Calculated properties

4H-SZn, starting from the P63mc structure; PET-OMAD-S (machine-learned potential); energy relative to the R3m (form 1) structure: 0.39 meV/atom